When a single Rh impurity atom in a borosilicate glass of composition four B to 15 Si (averaged over the lowest-energy site in each cell) is calculated with PBEsol on r2SCAN geometries (remark: not checked against measurements; the glass is a bond-switching model; inside a band), the (+2/+3) thermodynamic transition level above the valence band edge is -0.92 eV.